Computed values

trigonal ZnCuS2 [#156], neutral zinc antisite on the copper site (Zn_{Cu}), biaxially strained by +2% in the (0001) plane, cell of 36 atoms / DFT (PBEsol) / avg. 1NN radial relaxation around the defect (+ outward, − inward) 0.067 Å / largest displacement of a host atom 0.075 Å
trigonal Ti2HfN3 [#164], neutral titanium monovacancy (V_{Ti}), supercell size: 24 atoms / DFT (PBEsol) / avg. 1NN radial relaxation around the defect (+ outward, − inward) 0.072 Å / largest displacement of a host atom 0.096 Å
indium(III) arsenide (InAs), neutral indium monovacancy (V_{In}), supercell size: 32 atoms / DFT (PBEsol) / avg. 1NN radial relaxation around the defect (+ outward, − inward) -0.409 Å / largest displacement of a host atom 0.409 Å
rhombohedral GeSi4 [#160], neutral silicon monovacancy (V_{Si}) (site 4 of 8), supercell size: 40 atoms / DFT (PBEsol) / avg. 1NN radial relaxation around the defect (+ outward, − inward) -0.358 Å / largest displacement of a host atom 0.780 Å
trigonal Si3Ge2Sn [#156], neutral germanium monovacancy (V_{Ge}) (site 1 of 2), supercell size: 24 atoms / DFT (PBEsol) / avg. 1NN radial relaxation around the defect (+ outward, − inward) -0.299 Å / largest displacement of a host atom 0.315 Å
tetragonal TiHf3O8 [#121], neutral oxygen monovacancy (V_{O}) (3-fold site), supercell size: 24 atoms / DFT (PBEsol) / avg. 1NN radial relaxation around the defect (+ outward, − inward) -0.020 Å / largest displacement of a host atom 0.230 Å
ZrTiS4 [P-3m1], neutral S vacancy (next to 3 Zr), 24-atom cell / PBE+D3(BJ) / avg. 1NN radial relaxation around the defect (+ outward, − inward) 0.035 Å / largest displacement of a host atom 0.036 Å
orthorhombic Zn2MgO3 [#36], neutral oxygen monovacancy (V_{O}) (site 3 of 3), supercell size: 24 atoms / DFT (PBE) / avg. 1NN radial relaxation around the defect (+ outward, − inward) -0.104 Å / largest displacement of a host atom 0.286 Å
ferroelectric LiTaO3 [R3c], neutral Li vacancy, 40-atom cell / DFT (PBEsol) / avg. 1NN radial relaxation around the defect (+ outward, − inward) 0.107 Å / largest displacement of a host atom 0.137 Å
orthorhombic NbTaN2 [#51], neutral nitrogen monovacancy (V_{N}) (next to 2 Nb and 4 Ta), supercell size: 32 atoms / DFT (PBE) / avg. 1NN radial relaxation around the defect (+ outward, − inward) -0.010 Å / largest displacement of a host atom 0.045 Å
trigonal Ga3InSe4 [#156], neutral gallium monovacancy (V_{Ga}) (site 3 of 3), supercell size: 32 atoms / PBE+D3(BJ) / avg. 1NN radial relaxation around the defect (+ outward, − inward) -0.444 Å / largest displacement of a host atom 0.842 Å
hexagonal ZrSSe [#187], neutral zirconium monovacancy (V_{Zr}) (next to 6 S), supercell size: 24 atoms / PBE+D3(BJ) / avg. 1NN radial relaxation around the defect (+ outward, − inward) -0.441 Å / largest displacement of a host atom 0.502 Å